We ran r2SCAN meta-GGA on Ta3Au4 (space group I4/mmm) and found that its ratio of absorption cross-section to particle volume for a small sphere suspended in water at wavelengths of 400 to 700 nm is 12 μm²/μm³ and its ratio of absorption cross-section to particle volume for a small sphere suspended in water at wavelengths of 700 to 1350 nm is 4.9 μm²/μm³.

When Sr2Pd6AlSi (space group C2/m) is calculated with r2SCAN meta-GGA, the ratio of absorption cross-section to particle volume for a small sphere suspended in water at wavelengths of 400 to 700 nm is 19 μm²/μm³ and the ratio of absorption cross-section to particle volume for a small sphere suspended in water at wavelengths of 700 to 1350 nm is 7.3 μm²/μm³.

When Ga$_{2}$CuSc (space group No. 62) is calculated with r2SCAN meta-GGA, the ratio of absorption cross-section to particle volume for a small sphere suspended in water at wavelengths of 400 to 700 nm is 11 μm²/μm³ and the ratio of absorption cross-section to particle volume for a small sphere suspended in water at wavelengths of 700 to 1350 nm is 3.3 μm²/μm³.

We ran r2SCAN meta-GGA on ZnPd$_{9}$Y$_{2}$ (space group No. 123) and found that its ratio of absorption cross-section to particle volume for a small sphere suspended in water at wavelengths of 400 to 700 nm is 11 μm²/μm³ and its ratio of absorption cross-section to particle volume for a small sphere suspended in water at wavelengths of 700 to 1350 nm is 7.1 μm²/μm³.